DFT results

MS2 gives CdCoOS in No. 129 a 589 nm reflectivity of 25.98 %, a 589 nm refractive index of 2.677, an extinction coefficient k at 589 nm of 0.973, a 193 nm refractive index of 1.613 and an extinction coefficient k at 193 nm of 1.286.

DFT (r2SCAN) predicts that F$_6$KPd in No. 166 (-3.6% uniaxial strain along [1-100]) has an average DOS within approximately ±0.2 eV of the Fermi level of 1.035 states/eV per atom, a strain-induced change in total energy of 3.394 meV/atom and a longitudinal stress in uniaxial tension (+) or compression (−) of -2.063 GPa.

hybrid DFT (HSE06) gives TiW2TaC4 in P2/m a computed bandgap energy of 0.00 eV.

r2SCAN+D4 gives C$_9$H$_8$BrNO$_2$ in No. 2 (at 4 GPa) (remark: doubtful) an electron effective mass m* of 4.76 m₀.